1. gaseous CrOBr2⁺, doublet, cation of: dibromooxochromium: ωB97M-V//ωB97X-D3(BJ) (remark: spin-contaminated) E<sub>elec</sub>(S = 3/2) − E<sub>elec</sub>(S = 1/2) 0.17 eV
2. 4H-SiC (P63mc), P on Si's site next to a vacancy of C, 4H polytype, charge +2, spin 1/2, on the quasi-cubic site of C and the quasi-cubic site of Si, about C3v symmetry, nucleus: C with 1 P at 1.81 Å and 3 Si at 1.91 to 1.93 Å, 1.81 Å from the atom with the most spin, mean of 3 alike: r2SCAN on HSE06 geometries Voronoi spin population of the atom 0.049 electrons
3. fcc Au, r2SCAN structure: DFT (r2SCAN) ballistic-limit conductance per cross-sectional area, current crossing the (001) plane 0.867 ×10¹⁵ S/m², ballistic-limit conductance per cross-sectional area, current crossing the (110) plane 0.903 ×10¹⁵ S/m², ballistic-limit conductance per cross-sectional area, current crossing the (111) plane 0.845 ×10¹⁵ S/m²
4. amorphous Ga-Zn oxide (Ga:Zn = 1:5), Ga atom (neighbours O at 1.82, 1.86, 1.86 and 1.91 Å; nearest metal Zn at 2.82 Å; 2.09 Å from the defect) at an O vacancy (charge +1; the missing O was bonded to 2 Ga and 1 Zn; nearest metals Ga at 1.6 Å, Zn at 1.8 Å, Ga at 2.1 Å, Zn at 3.4 Å and Zn at 3.4 Å): HSE06 on r2SCAN geometries (remark: a learned potential made the glass; this form is never the stable one in HSE06) integrated s spin density within the atom's PAW sphere -0.002 electrons, α minus β p-electron population in the atom's PAW sphere -0.002 electrons, spin-up minus spin-down d occupation in the atom's PAW sphere 0.001 electrons
5. InGaZnO<sub>4</sub> (P2/m), Al<sub>Ga</sub>–V<sub>O</sub> pair, Ga and Zn ordered in rows, charge +2, on the O site with 1 Ga at 1.94 Å and 3 In at 2.21 to 2.23 Å, atom: Al with 4 O at 1.73 to 1.81 Å, part of the defect: HSE06 ΔSCF on r2SCAN geometries (remark: such values missed their lab check, which had only other elements) Al 2p core-level shift with respect to Al_Ga in the 0 charge state 0.39 eV
6. HfO<sub>2</sub> (Pca2<sub>1</sub>), V<sub>O</sub>–V<sub>O</sub> pair, charge +1, spin 1/2, on the O site with 3 Hf at a mean 2.10 Å and the O site with 4 Hf at a mean 2.18 Å, about C1 symmetry, nucleus: Hf with 5 O at 2.01 to 2.20 Å, 3.92 Å from the atom with the most spin: DD-PBE0 on HSE06 geometries (remark: hardly checked against measurements for such a metal; the electron may be partly the host's own; the orbital term is left out, and may be large; the isotropic part lacks core polarization) isotropic component of the ¹⁷⁷Hf hyperfine tensor -30.6 MHz, dipolar ¹⁷⁷Hf hyperfine coupling constant T (A∥ = a<sub>iso</sub> + 2T) 6.83 MHz
7. single Cu atom adsorbed on monolayer 1T-HfS<sub>2</sub>, unreacted with the surface: r2SCAN+rVV10 (remark: this method missed its lab check) adsorption energy relative to the isolated gas-phase atom (positive = exothermic) 2.92 eV
8. bare W(110), reaction [C5H14NSi]* + Ta(NtBu)(NMe2)3 → NMe2* + [C5H14NSi]Ta(NtBu)(NMe2)2* (Ta(NtBu)(NMe2)3 = (tert-butylimido)tris(dimethylamido)tantalum) at a full inhibitor layer of (dimethylamino)trimethylsilane (bound by SiMe3(NMe2) → SiC5H14N* + ½ H2; 2.0 per nm²), 1.48 nm² cell, gas at 10 Pa: transition-state theory on rev-vdW-DF2//r2SCAN+rVV10 (remark: not checked against measurements; from a constrained structure, not a true saddle; the final products' energy is unknown; with estimated vibrations) log10 of the net turnover frequency in s⁻¹ at 150 °C, neglecting competing reactions -32.4, log10 of the net turnover frequency in s⁻¹ at 250 °C, neglecting competing reactions -27.5, log10 of the net turnover frequency in s⁻¹ at 350 °C, neglecting competing reactions -24.2